Calculated properties

PBE predicts that GeSiN₂O (space group Cc, no. 9) has a calculated band gap of 3.66 eV.

SevenNet-l3i5 (machine-learned potential) gives Fe₃IrPtNi (space group P4mm, no. 99) (remark: not the ground state) a mean atomic volume of 13.3 Å3/atom.

PBEsol gives beta-Nb₂N (space group P3̄1m, no. 162) a crystallographic density D_x of 8.428 g/cm^3, an average nearest-neighbor distance ⟨d_NN⟩ of 2.142 angstrom, an a of 5.255 angstrom, a unit-cell parameter c of 4.938 angstrom and a ⟨d_NN⟩ (Nb site, 3-fold coordination) of 2.144 angstrom. Experimentally, it has a = 5.267, c = 4.988 Å (β). Experimentally, Nb2N (phase not stated) has a density of 8.08 g/cm³.

PBE gives Zr3Si3N8 (space group R-3m) a heat of formation of -0.93 eV atom⁻¹.

PBEsol gives a nanosheet of Ga₂ScSbSe₂Te₄ (remark: doubtful) an E_vac − E_F of 4.99 eV.

PBEsol predicts that VNbAs₂Cl₂ (space group P2/m, no. 10) has a minimum first-shell distance around Cl of 2.378 angstrom and a longest Cl bond length in the first coordination shell of 2.486 angstrom.

PBEsol predicts that Se (space group P3121) has a shear modulus (VRH average) of 19.63 GPa, a VRH Young's modulus of 48.06 GPa, an elastic stiffness constant C11 of 36.97 GPa, an elastic stiffness constant C12 of 10.41 GPa and an elastic stiffness constant C13 of 28.62 GPa. In the lab, it shows a shear modulus of 6.6 GPa (trigonal gray, polycrystal), a Young's modulus of 23.4 GPa (trigonal, isotropic value calculated from elastic data), a C11 of 18.6 GPa (trigonal, single crystal, 298 K), a C12 of 7.3 GPa (trigonal, single crystal, 298 K) and a C13 of 26.2 GPa (hexagonal, single crystal, 300 K).

PBEsol predicts that ZnSb₂TiS₆ (space group R3, no. 146) has a conduction-band effective mass of 0.66 m_e.